DFT results

Calculations on amorphous Sb55P15Te23S7 with r2SCAN+rVV10 (remark: a learned potential made the glass) yield a mass density of 5.536 g/cm^3, a tensile modulus of 28.0 GPa, a mean coordination number (MCN) of 2.85, a mean nearest-neighbour bond distance of 2.763 Å and an energy of formation ΔEf of 0.0655 eV atom⁻¹.